formula, case, functional, remark, thermodynamic energy threshold E_thr at 0 K [eV]
gas-phase dissociative ionization e⁻ + SnH2Me2 → SnHMe2⁺ + H + 2 e⁻, -, ωB97M-V//ωB97X-D3(BJ), not checked against measurements, 9.89
gas-phase dissociative ionization e⁻ + NMe2Pr → nPr + NMe2⁺ + 2 e⁻, "parent molecule: N,N-dimethylpropylamine", PBE0-D3(BJ)//ωB97X-D3(BJ), "a ground state's spin is unsure; the ion is taken intact, though it has a lower isomer", 11.80
gas-phase dissociative ionization e⁻ + Ru(CO)3(tBu-dad) → Ru(CO)3⁺ + tBu-dad + 2 e⁻, "tBu-dad: 1,4-di-tert-butyl-1,4-diazabutadiene", PBE0-D3(BJ)//ωB97X-D3(BJ), not checked against measurements, 10.21
gas-phase dissociative ionization e⁻ + ScMe → Sc + CH3⁺ + 2 e⁻, -, r2SCAN-D4//ωB97X-D3(BJ), not checked against measurements, 12.61
gas-phase dissociative ionization e⁻ + InMe2(PH3) → InMe2 + PH3⁺ + 2 e⁻, -, CCSD(T)//ωB97X-D3(BJ), not checked against measurements, 10.04
gas-phase DI channel e⁻ + ZrH₃Cl → 2e⁻ + ZrH₃⁺ + Cl, -, PBE0-D3(BJ)//ωB97X-D3(BJ), not checked against measurements, 12.69
the gas-phase ion-pair formation e⁻ + CdI2 → CdI⁺ + I⁻ + e⁻, -, ωB97M-V//ωB97X-D3(BJ), not checked against measurements, 7.99
the gas-phase dissociative ionization e⁻ + RuCpH(CO)2 → RuCpH(CO)⁺ + CO + 2 e⁻, -, PBE0-D3(BJ)//ωB97X-D3(BJ), not checked against measurements, 9.85
gas-phase dissociative ionization e⁻ + ZrCl2(OtBu) → ZrCl(OtBu) + Cl⁺ + 2 e⁻, -, r2SCAN-D4//ωB97X-D3(BJ), not checked against measurements; a ground state's spin is unsure, 18.43
gas-phase dissociative electron attachment e⁻ + SiH2(OiPr) → SiH2 + OiPr⁻, -, ωB97M-V//ωB97X-D3(BJ), not checked against measurements, 1.91
electron-induced dipolar dissociation of gaseous CF₂ClBr into F⁻ and CFClBr⁺, -, B2GP-PLYP-D3(BJ)//ωB97X-D3(BJ), not checked against measurements, 9.46
"dissociative electron ionisation of an isolated CH molecule (products: C, H⁺, 2 e⁻)", -, PBE0-D3(BJ)//ωB97X-D3(BJ), not checked against measurements, 17.05
gas-phase dissociative ionization e⁻ + Si(NH2)(NMe2)3 → Si(NH2)(NMe2)2 + NMe2⁺ + 2 e⁻, -, ωB97M-V//ωB97X-D3(BJ), "not checked against measurements; a ground state's spin is unsure; the ion is taken intact, though it has a lower isomer", 13.14
H₂O⁺ + ZrF₄ + 2e⁻ fragmentation channel of gas-phase ZrF₄(OH₂) under electron impact, -, B2GP-PLYP-D3(BJ)//ωB97X-D3(BJ), not checked against measurements, 13.20
gas-phase ion-pair formation e⁻ + W(vinyl)F5 → WF5⁻ + C2H3⁺ + e⁻, -, B2GP-PLYP-D3(BJ)//ωB97X-D3(BJ), not checked against measurements, 8.80
the gas-phase dissociative electron attachment e⁻ + GeFCl → GeF⁻ + Cl, -, CCSD(T)//ωB97X-D3(BJ), not checked against measurements, 3.22
"dissociative electron ionisation of an isolated TeS molecule (products: Te, S⁺, 2 e⁻)", -, B2GP-PLYP-D3(BJ)//ωB97X-D3(BJ), not checked against measurements, 13.49
ionizing collision of an electron with a free NbI₂ molecule producing NbI + I⁺ + 2e, -, CCSD(T)//ωB97X-D3(BJ), "not checked against measurements; includes a large, rough spin-orbit shift", 13.85
CF₂⁺ + C₂F₃ + 2e⁻ fragmentation channel of gas-phase CF₂CFCF₂ under electron impact, parent molecule: pentafluoroallyl radical, B2GP-PLYP-D3(BJ)//ωB97X-D3(BJ), not checked against measurements, 14.54
gas-phase negative ion formation via e⁻ + ReO₂Cl₃ → ReO₂Cl₂⁻ + Cl, -, ωB97M-V//ωB97X-D3(BJ), not checked against measurements; far from the other functionals, -1.24
gas-phase dissociative electron attachment e⁻ + SiF(NMe2) → SiF⁻ + NMe2, -, B2GP-PLYP-D3(BJ)//ωB97X-D3(BJ), not checked against measurements, 3.41
gas-phase dissociative electron attachment e⁻ + Bi(OMe)3 → Bi(OMe)2 + OCH3⁻, -, CCSD(T)//ωB97X-D3(BJ), not checked against measurements, 1.32
fragmentation of an isolated SeH(NH₂) molecule into SeH⁻ and NH₂ upon electron attachment, -, ωB97M-V//ωB97X-D3(BJ), not checked against measurements, 0.25
the gas-phase dissociative electron attachment e⁻ + ZnBr2 → ZnBr⁻ + Br, -, B2GP-PLYP-D3(BJ)//ωB97X-D3(BJ), not checked against measurements, 1.59
gas-phase dissociative ionization e⁻ + GeH2MeCl → GeH2Me + Cl⁺ + 2 e⁻, -, CCSD(T)//ωB97X-D3(BJ), not checked against measurements, 17.14
gas-phase ion-pair formation e⁻ + TeH(NHMe) → TeH⁻ + NHMe⁺ (rearranged) + e⁻, -, r2SCAN-D4//ωB97X-D3(BJ), not checked against measurements, 5.89
gas-phase dissociative electron attachment e⁻ + TaF4(SMe) → TaF3(SMe) + F⁻, -, B2GP-PLYP-D3(BJ)//ωB97X-D3(BJ), not checked against measurements, 2.64
gas-phase dissociative electron attachment e⁻ + BH2Me → BHMe + H⁻, -, ωB97M-V//ωB97X-D3(BJ), not checked against measurements, 3.71
RhO + O⁻ channel of DEA to gaseous RhO₂, -, PBE0-D3(BJ)//ωB97X-D3(BJ), not checked against measurements, 2.56
the gas-phase ion-pair formation e⁻ + BCpCl2 → BCpCl⁺ + Cl⁻ + e⁻, -, PBE0-D3(BJ)//ωB97X-D3(BJ), not checked against measurements, 6.31
the gas-phase dissociative ionization e⁻ + SnMe2I → SnMe2 + I⁺ + 2 e⁻, -, B2GP-PLYP-D3(BJ)//ωB97X-D3(BJ), not checked against measurements, 12.13
gas-phase negative ion formation via e⁻ + MoF₃Cl → MoF₃⁻ + Cl, -, CCSD(T)//ωB97X-D3(BJ), not checked against measurements; a ground state's spin is unsure, 1.94